At the DD-PBE0 level, InAlN2 (Pm) shows a theoretical width of the largest electronic gap close to E_F of 2.240 eV and a theoretical gap between the highest occupied and lowest unoccupied levels of 2.240 eV. Experimentally, Al0.5In0.5N (alloy, wurtzite, P63mc) has an optical gap of 2.56 eV (film, sputtered on sapphire, degenerate n-type 10^20-10^21 cm-3, Burstein-Moss shifted). According to rev-vdW-DF2, Ta on the In site (Ta_In) (7-fold site) in Pd3In7 (Im-3m) (1 in 28) has a density of states N(E) averaged over approximately E_F ± 0.4 eV of 0.310 states/eV per atom. At the PBEsol level, V3Mo2Al (P4/mmm) shows a density of states N(E) averaged over approximately E_F ± 0.4 eV of 0.878 states/eV per atom. At the HSE06 level, an Ag9Cu(110) slab (P4/m) (18.0 Å film) (remark: doubtful: it includes the strain energy of another functional's geometry) shows a surface energy of 1.0 J m-2. According to r2SCAN+rVV10, a sheet of Ge2PtSe2Te2 (C2/m) (1 layer) has an electron affinity (EA) of 4.7 eV. According to PET-OMat-S (machine-learned potential), TaPd5Al4 (P4/mmm) has an E_f of -0.7 eV per atom. According to PBEsol, a Ga2SiS(110) slab (I-42d) (7.8 Å film) has an electron affinity (EA) of 4.2 eV. According to PBEsol, a Sr2Mg6Zn3(10-10) slab (P-62m) (22.1 Å film) has a WF of 3.3 eV. According to r²SCAN, In on the Sn site (In_Sn) (4-fold site) in Ba2Ag4Sn3Bi (P-4m2) (1 in 12) has a unit-cell edge length a of 4.862 Å, a c of 11.65 Å, a mean dopant–neighbour distance over the 4 closest atoms of 2.946 Å and a lattice volume change on a per-atom basis of 0.054 %. At the HSE06 level, Se substituting for Ti in BaTiO3 (Amm2) (1 in 6) shows an energy of substitution of 8.0 eV. At the r²SCAN level, Rb3Na6SbAs2O12 (I222) shows a conduction-band effective mass of 0.53 m0. According to r²SCAN, a neutral H interstitial in SrYGa (P4/nmm) (24-atom cell, from the pure elements) (remark: doubtful: the cells may differ in a second way, such as a distortion that only some of them made, so their differences needn't come from the stated change) has an E_f of -0.4 eV. At the r²SCAN level, In4AlP3SbAs (Cm) shows a volume of 27 Å³/atom. According to PBEsol, a Ni2Ga2Al(11-20) slab (P-3m1) (6.0 Å film) has a WF of 4.8 eV. At the PBEsol level, NiSn2 (I4/mcm) shows a density of states N(E) averaged over approximately E_F ± 0.4 eV of 0.456 states/eV per atom. At the MACE-MPA-0+D3(BJ) (machine-learned potential) level, Si3GeS8 (I-42m) shows a volume of 21 Å³/atom. At the HSE06 level, Mo on the W site (Mo_W) in NbWCr2 (P4/mmm) (1 in 8) shows a density of states N(E) averaged over approximately E_F ± 0.4 eV of 0.530 states/eV per atom. At the r²SCAN level, a ZrBi(001) slab (P213) (11.5 Å film) shows a surface energy of 0.9 J m-2. According to r²SCAN, Y3Cu4Ge4 (Immm) has a density of states N(E) averaged over approximately E_F ± 0.4 eV of 0.217 states/eV per atom. At the LDA level, Mn on the Ir site (Mn_Ir) in Ti2IrSi2 (C2/m) (1 in 6) (remark: doubtful: it includes the strain energy of another functional's geometry) shows an energy of substitution of 0.8 eV. According to PBEsol, Fe5Co4Ge (C2/m) has a magnetization M of 1.9 μB/atom. According to r²SCAN, As on the P site (As_P) (4-fold site) in BaCu2P2 (Cmme) (1 in 12) has an energy of substitution of 0.0 eV. At the r²SCAN level, a neutral Nb-site vacancy (V_Nb) (site 5 of 5) in Nb11W (Immm) (36-atom cell) (remark: doubtful: the result may have an error that comes from the set-up or the analysis) shows a mean outward NN displacement Δr around the defect of -0.042 Å. At the MACE-MPA-0 (machine-learned potential) level, W4Mo4SeSTe14 (P1) (remark: doubtful: it includes the strain energy of another functional's geometry) shows an enthalpy of mixing ΔH_mix from the Cm end members W2Mo2SeTe7 and W2Mo2STe7 of 0.163 meV per atom. At the PBEsol level, the (11-20) surface of Pb4CdS3Se2 (R3m) (6.2 Å film) (remark: doubtful: the cell's symmetry or starting geometry may have kept it from a lower structure) shows a surface energy of 0.5 J m-2. According to r2SCAN+rVV10, the (010) surface of YScMn2CSi2 (Cm) (5.5 Å film) has a WF of 4.0 eV. According to rMS-RPBEl, a neutral P interstitial in InAl3PAs3 (Pm) (32-atom cell) has a theoretical width of the largest electronic gap close to E_F of 0.311 eV and a theoretical gap between the highest occupied and lowest unoccupied levels of 0.000 eV. At the BLYP level, Zr6NO (R-3) shows a density of states N(E) averaged over approximately E_F ± 0.4 eV of 0.747 states/eV per atom. According to r²SCAN, Zr2RuSi2 (Immm) has a density of states N(E) averaged over approximately E_F ± 0.4 eV of 0.549 states/eV per atom. According to PBEsol, a CrMn2Ga(110) slab (P4/mmm) (4.0 Å film) (remark: doubtful) has a density of states N(E) averaged over approximately E_F ± 0.2 eV of 0.582 states/eV per atom, a spin polarization near E_F of -18.71 % and a largest single-site spin moment (m_max) of 2.382 μB. At the PBEsol level, Zr2Co2Al (C2/m) (remark: doubtful: it relaxed to a cell whose proportions differ from the given one's by over 8%) shows a density of states N(E) averaged over approximately E_F ± 0.4 eV of 0.921 states/eV per atom. At the HSE06 level, GdO2 (C2/m) shows a theoretical bandgap of 5.5 eV.